DFT results

native molybdenum oxide, modeled as amorphous MoO3 with 4.1 OH groups per nm², compared with amorphous SiO2 with 4.1 OH groups per nm², initial uptake of bis(2,4-dimethylpentadienyl)ruthenium with no inhibitor, precursor at 10 Pa; transition-state theory on HSE06-D3(BJ)//r2SCAN+rVV10 (no better than guessing on published processes) (remark: r2SCAN+rVV10 missed its lab check on sticking probabilities; first steps on ideal surfaces, not a film's selectivity; one patch of a glass that a learned potential made; the limits are for a further step that takes 1 s or no time; the slab has a lower form; this approach missed its lab check on selectivity; uptake on SiO2 is rough; uptake on oxidised Mo is rough); lower limit of log10 of the uptake rate on oxidised Mo over that on SiO2 at 150 °C -14.1; upper limit of log10 of the uptake rate on oxidised Mo over that on SiO2 at 150 °C -5.1